## diamond cubic Si, complex of substitutional Au and substitutional C, lowest-energy configuration for each charge state
DFT-HSE06 results
remark: the spin is unsure
formation energy change ΔE_form at the VBM for defect charge -1 and a -1.5% hydrostatic change in cell volume: -204 meV
formation energy change ΔE_form at the VBM for defect charge -1 and a +1.5% hydrostatic change in cell volume: 195 meV
change in defect formation energy at -2% biaxial strain in the (001) plane, most favorable orientation, charge state -1, Fermi level at the VBM: -475 meV
change in defect formation energy at +2% biaxial strain in the (001) plane, most favorable orientation, charge state -1, Fermi level at the VBM: 130 meV
ΔE_form (-1% strain, uniaxial stress ∥ [110], q = -1, E_F at VBM, most stable orientation): -197 meV
ΔE_form (+1% strain, uniaxial stress ∥ [110], q = -1, E_F at VBM, most stable orientation): -7 meV

## SiH3SiH2SiH2 adsorbed on Si-terminated Mo3Si(110) precovered with 5.9 I per nm², in-plane cell area 1.35 nm²
RPBE//rev-vdW-DF2 results
remark: the same calculation in rev-vdW-DF2 missed its lab check on clean surfaces
formation energy relative to SiH4(g) and H2(g): 1.55 eV

## I loss from SiH2I2* to give SiH2I* and I* on the Si-terminated (10-12) facet of NbSi2 already carrying 16.3 F adatoms per nm², in-plane cell area 1.53 nm²
harmonic transition-state theory on optB88-vdW//rev-vdW-DF2 results
remark: the same calculation in rev-vdW-DF2 missed its lab check on clean surfaces' barriers; the surface itself rearranges; it may split as it lands; the layer has a lower arrangement that the search missed; the layer rearranges into a higher form than its reference, and a lower one may exist; may include a further rebuilding of the surface; only an estimate, as no saddle converged
200 °C forward rate constant, log10(k/s⁻¹): -11.7
300 °C forward rate constant, log10(k/s⁻¹): -7.3
400 °C forward rate constant, log10(k/s⁻¹): -4.3

## Pb2ZrTiO6 (space group R3m), Li on Ti's site
DFT-HSE06 results
remark: this charge state isn't settled
distance between Li and its nearest neighbor O in the +2 charge state: 1.93 Å
Li off-site displacement, q = +2: 0.37 Å
distance between Li and its nearest neighbor O in the -3 charge state: 2.01 Å
Li off-site displacement, q = -3: 0.05 Å

## fluorinated α-Al2O3(0001) with 5.1 terminal F and 5.1 bridging F per nm², recoil ejection of F from the surface, individual trajectory of fluorine recoiling perpendicularly outward from 2.33 Å below the slab's highest atom, initial kinetic energy 14.99 eV, 3 F–Al bonds to the surface, 0 K, 1.37 nm² cell
r²SCAN molecular dynamics results
peak restoring force on F: 7.01 eV/Å
upward displacement of the F atom at maximum force: 1.43 Å
off-normal flight angle at the point of F escape: 28 °
lateral KE of the ejected F as it comes clear: 0.36 eV
substrate kinetic energy as the fluorine atom escapes from the surface: 2.62 eV
maximum slab-atom displacement d_max as the F clears the surface: 2.59 Å

## amorphous indium gallium oxide with an atomic In:Ga ratio of 3:1, Ga atom (bonded to 5 O; 2.60 Å from the defect) at interstitial H (charge -1; as H on metal; nearest metals In at 1.8 Å, In at 2.3 Å, Ga at 2.4 Å, Ga at 2.6 Å and Ga at 2.9 Å)
DFT-r2SCAN results
remark: such values missed their lab check; a learned potential made the glass; it may ionize in a larger cell; usually not the lowest form at this charge; the sign means little, as η is near 1
⁷¹Ga quadrupolar coupling constant C_Q: -21.1 MHz
electric-field-gradient (EFG) asymmetry η: 0.93

## zircon-type ZrSiO4, Ta replacing Si
DD-RSH-CAM results
remark: this method missed its lab check on levels
emission linewidth at 300 K for hole capture by the 0 charge state: 0.80 eV

## CoH(PF3)4* dissociation into CoH(PF3)3* and PF3* on Co(0001)
harmonic transition-state theory on RPBE//rev-vdW-DF2 results
remark: it probably has a faster way to split; the saddle is mainly another motion than the bond's breaking; the reactant is unbound in this method, so this means little
200 °C forward rate constant, log10(k/s⁻¹): 2.0
300 °C forward rate constant, log10(k/s⁻¹): 3.7
400 °C forward rate constant, log10(k/s⁻¹): 5.0

## Si2Cl6(ads) → SiCl2SiCl3(ads) + Cl(ads) on NiSi2(111) (Si termination, Si precoverage 15.6 nm⁻²), in-plane cell area 1.15 nm²
optB88-vdW//rev-vdW-DF2 results
remark: the same calculation in rev-vdW-DF2 missed its lab check on clean surfaces' barriers
activation energy from the adsorbed reactant: 0.60 eV
transition-state energy referenced to the vapour-phase reactant: 0.00 eV

## monoclinic HfO2 (space group P21/c), complex of In replacing Hf and an O vacancy, lowest-energy configuration for each charge state
DFT-r2SCAN results
remark: not checked against measurements
relaxation volume ΔV_rel of the +1 charge state, Fermi energy at the valence band edge: 1.6 Å^3
ΔV_rel (q = +1, E_F = E_C): 2.5 Å^3
dE_f/dε_∥ ((001) biaxial strain, tension positive, charge state +1, E_F = E_VBM): -4 meV/%
dE^f/dε under [100] uniaxial tension, charge state +1, E_F = E_V: 8 meV/%

## the reaction MoO2(acac)2* → MoO2(acac)* + acac* on Mo(321) precovered with 5.4 CO per nm², 1.67 nm² cell, acac: acetylacetonate
optB88-vdW//rev-vdW-DF2 results
remark: the same calculation in rev-vdW-DF2 missed its lab check on clean surfaces' barriers; the surface itself rearranges; the layer rearranges into a higher form than its reference, and a lower one may exist; DFT didn't follow the whole path
activation energy from the adsorbed reactant: 0.74 eV
transition-state energy referenced to the vapour-phase reactant: -4.30 eV

## amorphous oxide with a metal composition of In:Ga:Zn = 5:1:3, Zn atom (bonded to 4 O; 3.68 Å from the defect) at interstitial H (charge -1; as H on metal; nearest metals Zn at 1.7 Å, In at 1.9 Å, Zn at 2.6 Å, In at 3.2 Å and In at 3.3 Å)
DFT-r2SCAN results
remark: such values missed their lab check; a learned potential made the glass; usually not the lowest form at this charge; includes a lasting rearrangement of the glass
⁶⁷Zn quadrupole coupling constant (C_Q): 21.7 MHz
electric-field-gradient (EFG) asymmetry η: 0.53

## otherwise bare Si0.5Ge0.5(001)-2×1 surface, biaxially strained by −2.0% to match the in-plane lattice of Si, reaction BCl2* → BCl* + Cl* (decomposition of an adsorbed fragment; the group's Cl moves to a surface Si atom that is two bonds from its site, and its B atom bonds to a surface Ge atom that is two bonds from its site) at the two atoms of one dimer (Si-BCl2 and Si-Cl), A = 2.36 nm² per surface cell
HSE06-D3(BJ)//r²SCAN+rVV10 results
remark: r2SCAN+rVV10 missed its lab check on barriers; a state with two lone dangling bonds may have a lower, spin-polarized form; may be too high, as neighbouring dimers tilt alike at a saddle; one random arrangement of the alloy; the saddle covers only part of the step
forward activation energy: 0.91 eV

## amorphous indium zinc oxide with an atomic In:Zn ratio of 2:1, Zn atom (bonded to 4 O at 1.92 to 2.05 Å), non-defective cell, melt-quench realization 8
r²SCAN with semicore states results
remark: such values missed their lab check; a learned potential made the glass
⁶⁷Zn quadrupole coupling constant (C_Q): 25.6 MHz

## subsurface H_i below the stepped Ru(10-15) surface, H areal density 1.0 nm⁻², energetically preferred site between 2.15 and 4.3 Å deep
rev-vdW-DF2 results
hydrogen absorption energy E_abs referenced to gas-phase 1/2 H2 (negative values are exothermic): 0.36 eV

## p(2×2)-O on Ir(111) at a quarter monolayer in fcc hollows, band of the Ru-C stretch of CH bonded to two C and Ru (mixed with the skeletal bend at C bonded to three C and Ru; skeletal bend at CH bonded to two C and Ru; 5 modes per cell) at the reacting site after the step Ru(EtCp)2 → C14H17Ru* + H* (Ru(EtCp)2 dissociates at a C-H bond of an ethyl's CH3), in-plane cell area of 1.0 nm²
r²SCAN+rVV10 results
remark: such values missed their lab check in r2SCAN+rVV10; the product may have lower forms
intensity-weighted harmonic frequency ΣI_iω_i/ΣI_i: 402 cm⁻¹
harmonic freq. (deuterated, H → D): 376 cm⁻¹

## Se-for-N substitution at a dangling-bond N back-bonded to two Si, near the Si3N4/Al0.25Ga0.75N interface on the polar faces, 3.3 Å inside a-Si3N4, from interface 1, the metal face (0001) of Al0.25Ga0.75N against Si3N4
HISS results
remark: one site in one model; a metastable level in HSE06; the carrier is trapped on other atoms nearby; the same calculation in HSE06 missed its lab check
ε(+1/0) − E_VBM, Al0.25Ga0.75N: 1.16 eV

## missing oxygen atom in amorphous In-Ga-Zn oxide with In, Ga and Zn in the atomic ratio 1:1:4, 156-atom model no. 4
HISS + transition-state theory with r²SCAN prefactors results
remark: a learned potential made the glass; not checked against measurements; corrected for the glass's own relaxation
log10 D (cm²/s) at 100 °C, E_F at the CBM, with trapping in charge state 0: -31.9

## gaseous MnCp(CO)(OH2), name: aqua(carbonyl)(cyclopentadienyl)manganese
ωB97X-D3(BJ) results
remark: a ground state's spin is unsure
integrated spin density on the CO ligand (Hirshfeld partitioning): -0.33
Hirshfeld spin density on the aqua ligand: 0.06

## ZB GaAs, Ir replacing Ga, lowest-energy configuration for each charge state
DFT-r2SCAN results
remark: the spin is unsure
relaxation volume ΔV_rel of the -1 charge state, Fermi energy at the valence band edge: -0.6 Å^3
ΔV_rel (q = -1, E_F = E_C): -18.3 Å^3
dE_f/dε_∥ ((001) biaxial strain, tension positive, charge state -1, E_F = E_VBM): 3 meV/%
dE^f/dε under [110] uniaxial tension, charge state -1, E_F = E_V: 2 meV/%

## free-standing monolayer 1T-PtSe2 with one Pt vacancy and one adsorbed Ga atom, adatom arriving from the upper side, at its relaxed position
r²SCAN+rVV10 results
net atomic charge of Ga from Bader analysis: 0.67 e
local magnetic moment on the Ga atom from Hirshfeld partitioning: 0.01 μ_B
total magnetization: 1 μ_B
nearest-neighbor Ga–Se distance: 2.54 Å

## SiH3Cl on iPr-dad-precovered Co/Si-terminated CoSi(100) (0.6 iPr-dad/nm²), 1.56 nm² cell, iPr-dad: 1,4-diisopropyl-1,4-diazabutadiene
rev-vdW-DF2 results
remark: it may split as it lands
net Bader charge of the adsorbate: -0.25 e
ΔΦ (after minus before adsorption): 0.19 eV
wavenumber of the stiffest harmonic adsorbate mode: 2094 cm⁻¹

## Si atom occupying an Ru site in amorphous Ru80P20, average over sites
RPBE on r²SCAN geometries results
remark: not checked against measurements; a learned potential made the glass
substitutional formation energy referenced to bulk Si and bulk Ru: -1.07 eV

## the reaction H2O2* → 2 OH* on Rh(111) precovered with 9.9 CO per nm², 1.01 nm² cell
RPBE//rev-vdW-DF2 results
remark: not checked against measurements
ΔE_rxn (species adsorbed separately): -1.82 eV

## second intermediate in the aqueous cleavage of the Si-Si bond of SiH2-Si on an edge of a ten-atom cage cut from silicon and capped with H, as on a (100) face (a cluster model of silicon) by NH2O⁻, 3 further explicit waters, etchant at 1 mol/L, associative path; at this point: with the bond broken and a new group on the center
ωB97M-V/SMD//B3LYP-D4 results
WBI(Si–Si_leaving): 0.39
IAO partial charge of the central Si: 0.70 e
partial charge on the leaving silicon from intrinsic atomic orbital analysis: -0.27 e
Wiberg bond index of the newly formed Si–O bond: 0.54

## the reaction 1/2 [Al(N(CH3)2)3]2(g) + NiCp(NO)(g) → NiAl(s) + CpH(g) + 3 CH3NCH2(g) + 1/2 N2(g) + H2O(g)
optB88-vdW//rev-vdW-DF2 results
remark: this method missed its lab check, putting depositions too far uphill
reaction energy without zero-point or thermal corrections: 1.84 eV
reaction free energy at 200 °C with each gas at 1 bar: -1.69 eV
reaction free energy at 300 °C with each gas at 1 bar: -2.35 eV
reaction free energy at 400 °C with each gas at 1 bar: -3.00 eV

## 3C-SiC (space group F-43m), Mn replacing Si, 3C polytype, charge -1, spin 2, about Cs symmetry, nucleus: Mn with 4 C at 2.01 to 2.02 Å, part of the defect and with the most spin
DD-PBE0 on HSE06 geometries results
Voronoi spin population of the atom: 3.632 electrons

## H2PO4⁻-mediated Si–N bond breaking in the SiH(OH)2-NHSiH3 cluster model of silicon nitride in water, associative pathway, 3 additional explicit waters, etchant concentration 1 mol/L
PBE0-D3(BJ)/SMD//B3LYP-D4 results
remark: this method missed its lab check; the change with temperature is unreliable; ωB97M-V's Si-N barriers are far below those from measured etch rates
log10(k_Eyring/s⁻¹) per bond at 80 °C with 1 mol/L etchant: 2.9
log10(k_Eyring/s⁻¹) per bond at 160 °C with 1 mol/L etchant: 2.8

## cleavage of hydrogen from surface-bound SiH3CH3, with SiH2CH3 and H both staying adsorbed, on Mo5Si3(110) terminated by silicon
harmonic transition-state theory on RPBE//rev-vdW-DF2 results
remark: the barrier may be too low, as DFT didn't follow the whole path; it probably has a faster way to split
200 °C forward rate constant, log10(k/s⁻¹): 12.8
300 °C forward rate constant, log10(k/s⁻¹): 12.8
400 °C forward rate constant, log10(k/s⁻¹): 12.8
log10 of the backward rate constant in site⁻¹ s⁻¹ at 300 °C and unit coverages: 6.7
reactive sticking coefficient at 300 °C (log10): -0.2

## WSi2 (space group I4/mmm), Y replacing W
RPBE on r²SCAN geometries results
remark: not checked against measurements; may not be converged with the cell's size
dissolution energy of Y with elemental bulk Y and W as reference states: 2.54 eV

## amorphous gallium zinc oxide with an atomic Ga:Zn ratio of 5:1, O atom (bonded to 3 Ga; 2.64 Å from the defect) at interstitial H (charge -1; as H on metal; nearest metals Ga at 1.6 Å, Ga at 2.1 Å, Ga at 2.5 Å, Ga at 3.0 Å and Ga at 3.7 Å)
HSE06 on r²SCAN geometries results
remark: such values missed their lab check; a learned potential made the glass; usually not the lowest form at this charge; includes a lasting rearrangement of the glass; the sign means little, as η is near 1
NQCC C_Q for ¹⁷O: -4.77 MHz

## the aqueous conversion of [Cu(C4H4O4)(H2O)]⁻ (distorted T-shaped, singlet, ligand bound by 2 carboxyl O) to [Cu(C4H4O4)(H2O)2]⁻ (T-shaped, singlet, ligand bound by 1 carboxyl O), balanced by liquid water; ligand, in any protonation state: succinate
LC-ωPBE-D3(BJ)/SMD//B3LYP-D4 with no outer waters results
remark: not checked against measurements
standard Gibbs energy change (ΔG°, 25 °C): 20.4 kJ mol⁻¹